Simulation summary

- Ti<sub>2</sub>Rh<sub>4</sub>SiGe [Cmmm, No. 65], under biaxial strain of -0.75% in the (001) plane: PET-OMat-S (machine-learned potential) minimum optical phonon frequency ω<sub>min</sub> at the Γ point (imaginary modes negative) -38.39 cm⁻¹